Calculated properties

Within r2SCAN with independent particles and HSE06's gap, at 589 nm, Ca1 Mn1 O3 (Pnma) is found to have a refractive-index anisotropy Δn at 589 nm (when below the direct energy gap) of 0.022 and a sub-direct-gap refractive index n(589 nm) of 2.87.
Within DFT-r2SCAN, Cd1 Cu2 Se2 Si1 Te2 (C2) (temperature: 300) is found to have a lattice thermal conductivity along the most conductive direction at room temperature (BTE, r2SCAN) of 3.53 W/mK, an average lattice thermal conductivity κL at room temperature without isotope scattering (Boltzmann transport equation, r2SCAN) of 3.38 W/mK, a r2SCAN BTE 4ph share of heat-carrying phonon scattering at room temperature of 13.7 %, a phonon mean-free-path at a normalised accumulated thermal conductivity of 0.5 at room temperature (Peierls–Boltzmann equation, r²SCAN) of 131.4 nm, a r2SCAN phonon thermal conductivity in the a direction at room temperature from Boltzmann transport theory of 3.10 W/mK and a lattice thermal conductivity along the b axis at room temperature (BTE, r2SCAN) of 3.51 W/mK.
Sc2CoGe2 (C2/m) was studied in DFT-r2SCAN, where its bandwidth of hyperbolic dispersion equals 0.00 eV, its CIE 1976 a,b chroma equals 4, its color coordinate L* equals 74, its CIELAB a* equals -2, its b* component in CIE L*a*b* color space equals 3 and its lowest principal plasma energy equals 1.30 eV.
The (100) surface of Pd4Au5 (I4/mmm) was studied in DFT-r2SCAN, where its work function equals 5.15 eV.
A (11-24)-oriented surface of B1 Ca3 O3 Sb1 (P63/mmc) was studied in r2SCAN+rVV10, where its surface formation energy equals 1.08 J/m2.
Hf1 Mo1 N2 (P-6m2) (temperature: 300) was studied in DFT-r2SCAN, where its r2SCAN BTE 4ph share of heat-carrying phonon scattering at room temperature equals 4.0 % and its phonon mean-free-path at a normalised accumulated thermal conductivity of 0.5 at room temperature (Peierls–Boltzmann equation, r²SCAN) equals 119.1 nm.
Within vdW-DF3-opt2, Nb5 Se2 (I4/mmm) is found to have a calculated band-gap energy of 0.00 eV.
Within DFT-r2SCAN, Al4 Co5 Mn1 (R-3m) is found to have a ΔHf of -0.46 eV per atom.
wurtz-stannite Cu2MgSiSe4 was studied in r2SCAN, under hydrostatic pressure, where its bulk modulus K under hydrostatic loading equals 65 GPa.
Within DFT-HSE06, Hf3 O1 Rh1 (Cmcm) is found to have a calculated band-gap energy of 0.00 eV.
Cd1 Cu1 Ga1 S3 (Cc) was studied in r2SCAN+rVV10, where its net magnetic moment μ equals 0.00 μB/atom.
Within DFT-r2SCAN, Hg2 Mg1 Tb3 (Cmmm) is found to have an atomic volume of 25.8 A^3/atom.